{"formula": "H3O⁺-assisted scission of the Hf–O bond of Hf(OH)3–OY(OH)2(H2O), a cluster model of doped or mixed HfO2, by HF in aqueous solution", "case": "extra explicit H2O: 3, etchant: 1 mol/L, preassociated, pathway: metal binds incoming ligand first", "xc": "ωB97M-V/SMD//B3LYP-D4", "remark": "this method missed its lab check; the metal has fewer neighbors than in many solids, so may react far more easily than its film; the metal may hold too few waters; ωB97M-V's barriers on metals are below measured ones; forms with a further bridge, which can be much lower, were left out", "gas-phase electronic energy component of the Gibbs free energy of activation at 25 °C [kJ mol⁻¹]": -73.9, "continuum solvation component of the Gibbs free energy barrier at 25 °C [kJ mol⁻¹]": 129.2, "zero-point energy contribution to the Gibbs free energy of activation at 25 °C [kJ mol⁻¹]": -0.6, "thermal enthalpy contribution to the Gibbs free energy of activation at 25 °C [kJ mol⁻¹]": -0.3, "entropy correction (-TΔS) to the Gibbs activation energy at 25 °C [kJ mol⁻¹]": -2.2}
{"formula": "added gallium atom in amorphous SiO2 of low density", "case": "charge q = +1, average of all cells", "xc": "r²SCAN", "remark": "the glass is a bond-switching model", "QTAIM charge of Ga at the transition state of migration [e]": 0.88, "total magnetic moment at the transition state of migration [μB]": 0.0, "first-neighbor distance of Ga at the saddle point for migration [Å]": 2.36, "E_strain of the glass (transition state of migration) [eV]": 0.38}
{"formula": "amorphous mixed oxide of indium, gallium and zinc in the atomic proportions 2:3:1", "case": "24 In atoms, quenched sample no. 7, free of defects", "xc": "LAK on r²SCAN geometries", "remark": "such values missed their lab check, which had only other elements; a learned potential made the glass", "average absolute nuclear quadrupole coupling constant C_Q of ¹¹⁵In across all sites [MHz]": 190, "mean absolute ¹¹⁵In quadrupolar coupling constant C_Q over the 12 sites coordinated by 5 O atoms [MHz]": 208, "mean absolute ¹¹⁵In quadrupolar coupling constant C_Q over the 10 sites coordinated by 6 O atoms [MHz]": 178}
{"formula": "amorphous In-Ga-Zn oxide (In:Ga:Zn = 3:1:1)", "case": "In atom (bonded to 6 O; to 5 O without the defect; 3.07 Å from the defect) at an O vacancy holding one H (charge +1; as H on metal; the missing O was bonded to 4 In; nearest metals In at 2.1 Å, In at 2.3 Å, In at 2.3 Å, In at 2.5 Å and In at 3.1 Å)", "xc": "r²SCAN", "remark": "not checked against measurements; a learned potential made the glass; without the cell's charged background, about 0.2 eV higher per unit of positive charge; with the core hole its sign may differ", "initial-state contribution to the In 1s binding energy shift from the average over In atoms in the defect-free film [eV]": -0.78, "initial-state ΔBE(In 1s) vs. the same atom without the defect [eV]": -0.35}
{"formula": "reactant complex of the gas-phase protolysis Pt(acac)2 + H2O2 → Pt(acac)(OOH) + Hacac", "case": "singlet; Hacac: acetylacetone (enol), acac: acetylacetonate", "xc": "r²SCAN-D4//ωB97X-D3(BJ)", "remark": "not checked against measurements", "H − H(separated reactants) at 298 K [kJ mol⁻¹]": -34.5}
{"formula": "Ia-3 In2O3 with 9.5×10²⁰ Se atoms/cm³ occupying 2.08% of the O positions", "case": "periodic charge-neutral doping, pristine r2SCAN lattice constants, SOC not included", "xc": "LAK on r²SCAN geometries", "remark": "not checked against measurements", "calculated first moment of the second-lowest in-gap impurity band, measured from the VBM [eV]": 0.72, "calculated onset of the second-lowest impurity band in the band gap above the VBM [eV]": 0.70, "calculated E_top of the second-lowest in-gap impurity band − E_VBM [eV]": 0.74, "fractional occupancy of the second-lowest impurity band within the band gap [%]": 100, "percentage of the second-lowest gap impurity band residing on the Se atom [%]": 29, "percentage of the second-lowest in-gap impurity band on the neighbors of Se [%]": 7}
{"formula": "amorphous In-Ga-Zn oxide (In:Ga:Zn = 3:1:2)", "case": "hydroxyl's O at interstitial H (charge +1)", "xc": "r²SCAN with a full core hole", "remark": "such values missed their lab check; a learned potential made the glass; some sites aren't minima in HSE06; some sites include a lasting rearrangement of the glass", "standard deviation (1σ) of the O K-edge absorption centroid shift over 29 sites [eV]": 0.23, "shift of the O K-edge absorption centroid relative to the same atom without the defect, mean over the 3 sites bonded to 2 In [eV]": 1.01, "change in centroid energy of an atom's O K-edge absorption on introducing the defect, averaged over the 9 sites with a first coordination shell of 2 In and 1 Zn [eV]": 0.94, "shift of the O K-edge absorption centroid relative to the same atom without the defect, mean over the 6 sites bonded to 3 In [eV]": 0.97}
{"formula": "monoclinic HfO2", "sg": "P21/c, no. 14", "case": "Ti-Mg pair (Ti_Hf–Mg_Hf), ground-state structure at each charge state q", "xc": "DD-r²SCAN", "remark": "the pair may not be bound; the supercell may bias an open shell's anisotropy; not checked against measurements", "minimum principal component of the elastic dipole tensor, charge state -3, Fermi level at the valence band maximum (positive for expansion) [eV]": -5.7, "median eigenvalue of Pij for q = -3 and EF = Ev (positive = lattice expansion) [eV]": 0.8, "highest elastic dipole principal value for the defect with charge -3, Fermi level at the top of the valence band (expansion positive) [eV]": 11.2}
{"formula": "Ru-doped Σ3 (112)[1-10] symmetric tilt grain boundary of fcc Ir", "case": "Ir substitutional site, 3.7 Å off the boundary plane, 1 solute/0.72 nm²", "xc": "r²SCAN", "remark": "this method missed its lab check", "E_seg relative to a substitutional site in bulk Ir (negative if bound) [eV]": 0.02}
{"formula": "rupture of the Si–N bond of Si(NH2)2(OH)-N(SiH3)2 (a molecular model of silicon nitride) by the HF2⁻ anion together with the NH4⁺ cation in water", "case": "1 M pre-complexed etchant, +3 explicit H2O, associative route", "xc": "ωB97M-V/SMD//B3LYP-D4", "remark": "this method missed its lab check", "ΔG(INT3, adduct) vs. separated reactants at 25 °C [kJ mol⁻¹]": -66.8, "ΔG_TS4 relative to the sum of the isolated reactants (H transfer, T = 25 °C) [kJ mol⁻¹]": -5.7, "G(INT4, adduct) − G(separated reactants) at 25 °C [kJ mol⁻¹]": -13.4, "free energy ΔG at 25 °C of transition state 5 (transfer of hydrogen) relative to the free reactants [kJ mol⁻¹]": 14.3, "free energy of intermediate 5 (adduct) at 25 °C with respect to the separated reactants [kJ mol⁻¹]": -4.7, "ΔG(isolated reactants → TS6) at 25 °C with the Si-N bond breaking in TS6 [kJ mol⁻¹]": 7.5}
{"formula": "wet-etch step in which HF and H3O⁺ in water jointly break the Ge-Si bond of the SiGe cluster model GeH2(SiH3)-SiH3", "case": "dissociative pathway, +3 explicit H2O, 1 M etchant preassociated", "xc": "LC-ωPBE-D3(BJ)/SMD//B3LYP-D4", "remark": "this method missed its lab check", "G(reactant complex) − G(separated reactants) at 25 °C [kJ mol⁻¹]": 28.3, "Gibbs energy of the first transition state relative to the separated reactants (Ge-Si breaks and 2 H transfers, 25 °C) [kJ/mol]": 190.8, "G(intermediate) − G(separated reactants) at 25 °C (bond cleaved, no new bond in its place) [kJ mol⁻¹]": 147.4, "Gibbs energy ΔG of the post-reactive complex relative to the reactants at infinite separation (25 °C) [kJ mol⁻¹]": 21.5}
{"formula": "glassy SnO2", "case": "reaction Sn-O + H2O → Sn-OH + H-O of one molecule with one Sn-O bond, a single 1.97 Å bond, picked for its low product energy, between the attacked Sn (bound to 5 O) and the leaving O (bound to 2 Sn, bond angle 142°)", "xc": "r²SCAN on r²SCAN+rVV10 geometries", "remark": "the same calculation in r2SCAN+rVV10 missed its lab check on reaction energies; a learned potential made the glass; other bonds change too; the search is unsure in glasses with a metal; the attacked bond doesn't fully break", "overall reaction energy from the free gas molecule and guest-free glass to the product (negative if downhill) [eV]": -1.38}
{"formula": "Si2CN4", "sg": "Aea2, no. 41", "case": "In incorporated on the C sublattice (In_C)", "xc": "r²SCAN with HSE06 band edges", "remark": "an unsure finite-size correction; the carriers may be the host's own; a charge may not be stable; the host's gap may be too narrow; this method missed its lab check", "(2-/3-) defect level above the top of the valence band [eV]": 4.60, "(2-/3-) defect level below the bottom of the conduction band [eV]": 1.17}
{"formula": "monoclinic HfO2(001) film on an amorphous SiO2 substrate", "case": "Hf atom (bonded to 5 O at 1.95 to 2.12 Å; 2.1 Å from the defect's centre; 1.7 Å into the monoclinic HfO2 from the interface) at an O vacancy (charge +2; 0.8 Å into the monoclinic HfO2 from the interface) in a stack", "xc": "PBEsol ΔSCF on HSE06 geometries", "remark": "atoms' shifts narrowly missed their lab check; one small model of the interface; the frozen core made Hf's shifts 21% too large in test molecules", "Hf 4f ΔBE, final-state part (with defect minus without, same atom) [eV]": -0.09}
{"formula": "H transfer to the surface, SiHOC(CF3)(CHC(CF3)(O))* → SiOC(CF3)(CHC(CF3)(O))* + H*, on Cu(111)", "xc": "harmonic transition-state theory on optB88-vdW//rev-vdW-DF2", "remark": "the same calculation in rev-vdW-DF2 missed its lab check on barriers; a lower path, on which other bonds change too, may exist", "200 °C forward rate constant, log10(k/s⁻¹)": 6.3, "300 °C forward rate constant, log10(k/s⁻¹)": 7.6, "400 °C forward rate constant, log10(k/s⁻¹)": 8.4, "log10 of the reverse rate constant in s⁻¹ at 300 °C, per site at unit coverages": 9.8}
{"formula": "amorphous Ga-Zn-O with Ga:Zn = 1:5", "case": "O atom (bonded to 1 Ga and 3 Zn; 2.80 Å from the defect) at an O vacancy holding one H (charge -1; as H on metal; the missing O was bonded to 2 Ga and 1 Zn; nearest metals Ga at 1.6 Å, Zn at 2.0 Å, Ga at 2.9 Å, Zn at 3.0 Å and Zn at 3.3 Å)", "xc": "r²SCAN", "remark": "such values missed their lab check; a learned potential made the glass; metals trap two of the electrons, and in HSE06 such forms are almost never as stable as charge +1; the sign means little, as η is near 1", "¹⁷O QCC (C_Q) [MHz]": -2.45, "quadrupole asymmetry parameter η": 0.97}
{"formula": "InGaZnO4", "sg": "P2/m", "case": "F on O's site next to interstitial F, with its cations ordered, on the O site with 2 Ga + 2 Zn neighbours at a mean 1.99 Å, net spin 2 μB at charge +2 and 1 μB at charge +1, in a metastable form at charge +1", "xc": "DD-r²SCAN", "remark": "from an extrapolated curve; such values missed their lab check", "Franck–Condon relaxation energy in charge state +2 after a vertical transition from charge state +1 [eV]": 1.23, "Huang–Rhys factor S for relaxation in charge state +2 from the geometry of charge state +1": 37}
{"formula": "gaseous SiF(OMe)3", "case": "name: fluorotrimethoxysilane", "xc": "binary-encounter-Bethe (BEB) theory on Hartree-Fock orbitals with an ωB97M-V threshold", "remark": "this method missed its lab check", "maximum total electron ionization cross section σ_max [Å²]": 15.5}
{"formula": "amorphous In-Zn-O with In:Zn = 5:1", "case": "O atom (bonded to 3 In; 3.09 Å from the defect) at interstitial H (charge -1; as a hydroxyl; nearest metals Zn at 2.2 Å, In at 2.3 Å, In at 2.6 Å, In at 2.8 Å and In at 3.4 Å)", "xc": "r²SCAN", "remark": "such values missed their lab check; a learned potential made the glass; it may ionize in a larger cell; metals trap two of the electrons, and in HSE06 such forms are almost never as stable as charge +1", "¹⁷O QCC (C_Q) [MHz]": 5.82, "quadrupole asymmetry parameter η": 0.44}
{"formula": "second transition state in the aqueous cleavage of the Si-O bond of SiF3-OAl(OH)3⁻ (a cluster model of a silicate of Al) by H3PO4", "case": "3 further explicit waters, etchant at 1 mol/L, associative path; at this point: H transfer", "xc": "B3LYP-D4/C-PCM", "Si–O_LG distance (LG: leaving group) [Å]": 1.666, "imaginary frequency magnitude [1/cm]": 450}
{"formula": "elementary reaction SiH3CH3* → SiH2CH3* + H* on the Si-terminated (111) surface of C54-phase TiSi2 at a preadsorbed F coverage of 15.4 nm⁻²", "case": "in-plane cell area 1.36 nm²", "xc": "rev-vdW-DF2", "remark": "this method missed its lab check on clean surfaces' barriers; the surface itself rearranges; the layer rearranges into a lower form than its reference; the layer has a lower arrangement that the search missed; counts from the reactant's rearranged layer; the top may be too high, as its layer is in a higher form than the reactant's; may include a further rebuilding of the surface", "activation energy (Ea) relative to the adsorbed reactant state [eV]": 2.00}
{"formula": "alpha-Al2O3", "sg": "R-3c, no. 167", "case": "interstitial Ni (Ni_i), charge +1, spin 1/2, about Ci symmetry, nucleus: O with 4 Al at 1.87 to 2.04 Å and 1 Ni at 2.13 Å, 2.13 Å from the atom with the most spin, mean of 2 alike", "xc": "PBEsol on HSE06 geometries", "Fermi contact hyperfine coupling a_iso of ¹⁷O [MHz]": 6.64, "anisotropic ¹⁷O hyperfine coupling constant b (A∥ = a + 2b) [MHz]": -0.68, "¹⁷O quadrupolar coupling constant CQ [MHz]": 1.72, "net unpaired spin inside the atomic Voronoi polyhedron [electrons]": -0.006}
{"formula": "4H-SiC", "sg": "P63mc", "case": "Cl on C's site next to interstitial F, 4H polytype, charge -1, spin 1/2, on the hexagonal site of C, about C1 symmetry, nucleus: C with 4 Si at 1.88 to 1.90 Å, 4.4 Å from the atom with the most spin", "xc": "r²SCAN on HSE06 geometries", "net unpaired spin inside the atomic Voronoi polyhedron [electrons]": 0.016}
{"formula": "polar Pca2_1 ZrO2(001) slab between the (110) faces of two molybdenum electrodes shorted together", "case": "8-cation-plane slab, bcc Mo in-plane strained to the film, sharp interfaces, single domain, polarization measured from the cubic fluorite phase, top interface carrying 1/2 fewer O and 1/2 extra F per outermost cation, P toward the top interface", "xc": "HSE06 band edges on the r²SCAN+rVV10 line-up", "remark": "this method missed its lab check", "n-type SBH (polarization away from the interface) [eV]": 1.87, "Φn (P pointing toward the interface) [eV]": 2.04, "hole barrier Φh at the interface with negative bound polarization charge [eV]": 3.67, "p-type SBH (polarization into the interface) [eV]": 3.50}